{"formula": "MgSc2Au", "sg": "P4/mmm", "case": "Ag on the Mg site (Ag(Mg)), 1 in 8", "xc": "r2SCAN+rVV10", "substitution energy [eV]": -0.38}
{"formula": "SnGeSi2O8", "sg": "P2/m", "case": "Sb substituting for Sn, 1 in 4", "xc": "PBEsol", "substitution energy [eV]": 2.48}
{"formula": "NaMoO2", "sg": "P-1", "case": "vanadium on the Mo site (site 2 of 2), 1 in 8", "xc": "PET-OMAD-S (machine-learned potential)", "substitution energy [eV]": -1.36}
{"formula": "AgBS2", "sg": "C2/c", "case": "(001) surface, 9.2 Å film", "xc": "PBEsol", "ionization energy [eV]": 5.95}
{"formula": "MnIr3Al2", "sg": "P-3m1", "case": "Ge substituting for Al, 1 in 12", "xc": "PBEsol", "remark": "doubtful", "net spin moment of the cell [μB]": 25.11}
{"formula": "LiTl2FeF6", "sg": "Fm-3m", "xc": "B3LYP", "calculated widest gap near the Fermi level [eV]": 3.832, "calculated gap between filled and empty levels [eV]": 3.832, "largest spin moment on one atom [μB]": 4.215}
{"formula": "SrPd3P", "sg": "C2/m", "case": "neutral Pd on the Sr site (Pd(Sr)), 30-atom cell", "xc": "EV93", "density of states within about 0.4 eV of the Fermi level [states/eV per atom]": 0.509}
{"formula": "Mg3YCu8", "sg": "Cm", "case": "Ni on the Cu site (Ni(Cu)) (site 1 of 4), 1 in 24", "xc": "r2SCAN", "density of states within about 0.4 eV of the Fermi level [states/eV per atom]": 0.451}
{"formula": "Co2PtNi2", "sg": "I4/mmm", "xc": "PBEsol", "bulk modulus [GPa]": 243}
{"formula": "Mo2Al", "sg": "P-3m1", "case": "neutral Al vacancy, 27-atom cell, Al-rich", "xc": "r2SCAN+SOC", "defect formation energy [eV]": 2.91}
{"formula": "CdCrF6", "sg": "R-3", "case": "neutral Cr on the Cd site (Cr(Cd)), 32-atom cell, from the pure elements", "xc": "r2SCAN", "defect formation energy [eV]": -3.05}
{"formula": "Nb6CN5", "sg": "P-6m2", "case": "O on the N site (O(N)) (site 2 of 3), 1 in 20", "xc": "r2SCAN+rVV10", "density of states within about 0.4 eV of the Fermi level [states/eV per atom]": 0.226}
{"formula": "Mn3Fe2Co", "sg": "Cmm2", "xc": "HSE06", "remark": "doubtful: it includes the strain energy of another functional's geometry", "energy of formation [eV/atom]": 0.68}
{"formula": "Be6Hg2MgZn3Te12", "sg": "Cm", "xc": "MACE-MPA-0 (machine-learned potential)", "energy of formation [eV/atom]": -0.35}
{"formula": "TaTi3C4", "sg": "Pm-3m", "case": "B on the C site (B(C)) (next to 2 Ta and 4 Ti), 1 in 16", "xc": "HSE06", "density of states within about 0.4 eV of the Fermi level [states/eV per atom]": 0.177}
{"formula": "TaNbAu2", "sg": "Cmm2", "xc": "PET-OMat-S (machine-learned potential)", "remark": "without LO-TO splitting", "top optical phonon [cm-1]": 204}
{"formula": "TiSiGe", "sg": "P2/c", "xc": "r2SCAN+rVV10", "calculated band gap [eV]": 0.00}
{"formula": "BaBi3 (111)", "sg": "Pm-3m", "case": "5.8 Å film", "xc": "r2SCAN", "surface energy [J/m2]": 0.29}
{"formula": "neodymium dioxide (010)", "sg": "C2/m", "case": "8.0 Å film", "xc": "PBEsol", "electron affinity [eV]": 2.64}
{"formula": "Hf2CN", "sg": "Pmm2", "xc": "r2SCAN", "density of states within about 0.4 eV of the Fermi level [states/eV per atom]": 0.195}
{"formula": "MoCo8 (001)", "sg": "I4/mmm", "case": "7.0 Å film", "xc": "rev-vdW-DF2", "remark": "doubtful: it includes the strain energy of another functional's geometry", "surface energy [J/m2]": 3.02}
{"formula": "BaCaMn4Bi4", "sg": "Pm", "xc": "r2SCAN+rVV10", "remark": "not the ground state", "net moment [μB/atom]": 1.70}
{"formula": "TaNbC2", "sg": "I41/amd", "case": "(101) surface, 4.0 Å film", "xc": "r2SCAN+SOC", "surface energy [J/m2]": 2.37}
{"formula": "Sc2InAlN4", "sg": "P4/mmm", "case": "(110) surface, 11.1 Å film", "xc": "HSE12", "electron affinity [eV]": 2.74}